{"compound": "a-InGaZnO4 (cooling rate 270 K/ps)", "system": "O atom (bonded to 2 Ga and 1 Zn; 2.59 Å from the defect) at interstitial H (charge +1; as a hydroxyl; nearest metals Ga at 2.6 Å, Zn at 2.7 Å, In at 2.7 Å, In at 3.0 Å and In at 3.0 Å)", "method": "r2SCAN", "remark": "not checked against measurements; a learned potential made the glass; includes a lasting rearrangement of the glass; without the cell's charged background, about 0.2 eV higher per unit of positive charge; with the core hole its sign may differ", "O 1s XPS binding energy shift (initial-state approximation) referenced to the mean of all O sites in the defect-free film [eV]": 0.03, "initial-state ΔBE(O 1s) vs. the same atom without the defect [eV]": -0.23}